| formula | symmetry | case | theory | remark | result | experiment |
|---|---|---|---|---|---|---|
| orthorhombic CrAsSe | Pca21, No. 29 | all spins aligned parallel | PBEsol+SOC | - | magnetization M 1.0 Bohr magnetons per atom | - |
| rhombohedral Y-Ta-Co compound Y3TaCo8 | R3m, No. 160 | - | SevenNet-l3i5 (machine-learned potential) | - | shear modulus (VRH average) 19.55 GPa; Young's modulus (Voigt–Reuss–Hill average) 55.53 GPa; c11 170.4 GPa; c12 133.8 GPa; c13 97.80 GPa; c33 112.7 GPa | - |
| rhombohedral Al4N2PAs | R3m, No. 160 | +3.6% (11-20) biaxial strain | hybrid DFT (HSE06) | - | computed band gap 0.0 eV | - |
| rhombohedral Ag-Zn-Ga compound Ag2Zn3Ga3 | R32, No. 155 | - | DFT (LDA) | - | volume 15 Å^3/atom | - |
| Sc2InSe | P63/mmc | - | DFT (r2SCAN) | - | volume 23 Å^3/atom | - |
| CeMnCuGe2 | I-4m2 | - | MS-PBEl | - | formation energy -0.5 eV per atom | - |
| triclinic C14H16Cl2N2O6 | P-1, No. 2 | at p = 8 GPa | r2SCAN+D3(BJ) | - | d_max from N to its first coordination shell 1.015 angstrom; volume change -21.98 % | - |
| orthorhombic AgNaIn2Te4 (silver sodium indium telluride) | Pmm2, No. 25 | - | DFT (PBEsol) | - | D_calc 5.186 g/cc; avg. NN distance r_NN 2.795 angstrom | - |
| orthorhombic TiSiO4 | Cmmm, No. 65 | - | vdW-DF3-opt1 | - | volume 9 Å^3/atom | - |
| Rh7Sn | Fm-3m | - | GFN1-xTB (tight binding) | - | volume 14 Å^3/atom | - |
| tetragonal CrRu2ZnN (chromium ruthenium zinc nitride) | P4/mmm, No. 123 | - | GAM | - | transverse elastic wave velocity in the polycrystal 3.663 km s⁻¹; Debye temperature derived from elastic moduli 516.5 K | - |
| NiAl5 | P-3m1 | - | EAM (force field) | - | c44 28.18 GPa; ν (Hill average) 0.325; aggregate compressional wave velocity V_P 5.861 km s⁻¹; transverse elastic wave velocity in the polycrystal 2.986 km s⁻¹; Debye temperature derived from elastic moduli 397.1 K | - |
| tetragonal CuGaBr4 (copper gallium bromide) | I-4, No. 82 | - | AM05 | - | computed band gap 2.0 eV | - |
| monoclinic Cr-Pd-Pt compound Cr2Pd3Pt5 | Pm, No. 6 | moments aligned ferromagnetically | OFR2 | - | volume 15 Å^3/atom | - |
| orthorhombic PdAg2Se (palladium silver selenide) | Cmcm, No. 63 | -2.25% (001) biaxial strain | DFT (PBEsol) | - | volume 17 Å^3/atom | - |
| Li2CdSiS2Se2 | Cc | +0.75% biaxial strain in the (001) plane | DFT (PBEsol) | - | directionally averaged hole effective mass (harmonic mean) 0.795 m₀; strain energy 0.531 meV atom⁻¹; avg. in-plane stress (+ = tension) 0.588 GPa | - |
| monoclinic AuSe (gold selenide) | C2/c, No. 15 | - | PBEsol+D3(BJ) | - | computed band gap 0.0 eV | AuSe (α, C2/m): band gap 0.6 eV (bulk) |
| YCd3 | Cmcm | at 2 GPa | DFT (r2SCAN) | - | density of states within about 0.2 eV of the Fermi energy 0.508 states/eV per atom | - |
| orthorhombic Y2HfO5 (yttrium hafnium oxide) | Cmcm, No. 63 | +2.4% biaxial strain in (001), no Poisson relaxation | PET-OMat-S (machine-learned potential) | - | strain energy 18.37 meV atom⁻¹; avg. in-plane stress (+ = tension) 7.363 GPa | - |
| trigonal KSc2Cl6 (potassium scandium chloride) | P-31m, No. 162 | - | DFT (PBEsol) | - | volume 28 Å^3/atom | - |
| monoclinic NaSnCl3 (sodium tin chloride) | Pm, No. 6 | - | DFT (PBEsol) | - | formation energy -1.3 eV per atom | - |
| tetragonal Cd4Sb2Se | I4/mmm, No. 139 | at the lattice parameters of Cd4Sb2S | BEEF-vdW | - | density of states within about 0.2 eV of the Fermi energy 0.505 states/eV per atom | - |
| TiAl3-type Pd3In | I4/mmm, No. 139 | - | DFT (r2SCAN) | - | reflectance R at λ = 589 nm 62.73 %; n at 589 nm 2.404; Im(ñ) at 589 nm 3.770; Im(ñ) at 193 nm 1.413 | - |
| tetragonal Cu-Al compound CuAl8 | I4/mmm, No. 139 | - | HSE12s | without LO-TO splitting | highest Γ-point phonon frequency 310 cm^-1 | - |
| cubic SrHfSn2O6 (strontium hafnium tin oxide) | F-43m, No. 216 | - | DFT (r2SCAN) | - | formation energy -2.5 eV per atom | - |
| BeZn4Se5 | I-4 | on the lattice of BeCd4Se5 | PBEsol+D3(BJ) | - | computed min. direct gap 1.083 eV | - |
| TiW2Al2 | P4/mbm | - | MS-B86bl | - | formation energy 0.0 eV per atom | - |
| orthorhombic V-Pd compound VPd2 | Immm, No. 71 | +1% (010) biaxial strain | DFT (r2SCAN) | - | density of states within about 0.2 eV of the Fermi energy 0.822 states/eV per atom; average band velocity magnitude at E_F 4.011 10⁵ m/s; strain energy 1.373 meV atom⁻¹; avg. in-plane stress (+ = tension) 1.491 GPa | - |
| trigonal Nb-Ta-Mo compound Nb2Ta4Mo3 | P-3m1, No. 164 | - | SevenNet-0 (machine-learned potential) | without LO-TO splitting | highest Γ-point phonon frequency 161 cm^-1 | - |
| trigonal Sr3NiAs2O9 | P-3m1, No. 164 | - | r2SCAN-L | - | magnetization M 0.1 Bohr magnetons per atom | - |
| C9H5N | P-1 | at 3 GPa | rVV10 | - | computed min. direct gap 2.740 eV | - |
| trigonal Ca2Al2Se5 (calcium aluminum selenide) | P-3m1, No. 164 | - | MN12-SX | - | electron effective mass 0.24 m₀ | - |